* L12 NbRu3 (Pm-3m), Al substituting for Nb, 1 in 8: r²SCAN substitution energy 0.55 eV